Simulation summary

HSE06+D3 run on zirconium tin sulfide ZrSn5S12 in P2/m, No. 10 finished: E_form = -0.7 eV atom⁻¹
r²SCAN run on Zn3(PO4)2 in P2_1/c, No. 14 finished: E_form = -2.1 eV atom⁻¹; vs observed: Zn3(PO4)2 (phase not stated): formation enthalpy -2892 kJ/mol (298 K)
r²SCAN+rVV10 run on HfTe3 in P21/m finished: E_form = -0.7 eV atom⁻¹
PBEsol run on samarium nickel antimonide SmNi4Sb in Cmmm, No. 65 finished: E_form = -0.4 eV atom⁻¹
r²SCAN run on intermetallic Lu5Ir2 in C2/c, No. 15 finished: E_form = -0.8 eV atom⁻¹
r²SCAN+rVV10 run on cesium rhodium arsenide CsRh2As2 in I4/mmm, No. 139 finished: E_form = -0.7 eV atom⁻¹
r²SCAN run on intermetallic SrLaAl6 in P-6m2, No. 187 finished: E_form = -0.3 eV atom⁻¹
r²SCAN+rVV10 run on strontium calcium palladium oxide SrCaPdO3 in Imm2, No. 44 finished: E_form = -2.4 eV atom⁻¹
r²SCAN+rVV10 run on rhombohedral BiAlO3 finished: E_form = -2.3 eV atom⁻¹
r²SCAN run on Dy3IrPt2Sn3 in P-62m finished: E_form = -1.1 eV atom⁻¹
HSE06+D3 run on LuOAt in C2/m, No. 12 finished: E_form = -2.7 eV atom⁻¹
r²SCAN+rVV10 run on gadolinium iron bromide GdFeBr in P-3m1, No. 164 finished: E_form = -0.9 eV atom⁻¹